According to PBEsol, ordered Ta$_{0.5}$Nb$_{0.5}$Te$_{4}$ in P422, no. 89 has an elastic stiffness c44 of 13.95 GPa.
According to PET-MAD-S 1.6 (machine-learned potential), LaPb$_{2}$Sn in P4/mmm, no. 123 has an elastic stiffness c44 of 15.80 GPa, a ν$_{VRH}$ of 0.341, a v$_{L}$ (polycrystal) of 2.533 km/s, a shear sound speed (polycrystalline) of 1.244 km/s and a θ$_{D}$^el of 135.0 K.
According to PET-OMat-S (machine-learned potential), C$_{5}$NbSi$_{4}$ in P3m1, no. 156 has an elastic stiffness c44 of 59.51 GPa.
According to PET-OMat-S (machine-learned potential), Cu2Co2AsSb in P4mm has an elastic stiffness c44 of 22.31 GPa.
At the GFN1-xTB (tight binding) level, CGe$_{3}$ in P3m1, no. 156 shows an elastic stiffness c44 of 36.59 GPa.
According to PET-OMAD-S (machine-learned potential), Sr6GaAs5 in P63/mcm has an elastic stiffness c44 of 16.72 GPa, a ν$_{VRH}$ of 0.235, a v$_{L}$ (polycrystal) of 3.723 km/s, a shear sound speed (polycrystalline) of 2.191 km/s and a θ$_{D}$^el of 224.8 K.
At the MACE-MPA-0 (machine-learned potential) level, CoMnO$_{2}$ in I4$_{1}$/amd, no. 141 shows an elastic stiffness c44 of 74.47 GPa.
At the MACE-MPA-0 (machine-learned potential) level, MoAs (molybdenum monoarsenide) in I4$_{1}$md, no. 109 shows an elastic stiffness c44 of 86.46 GPa.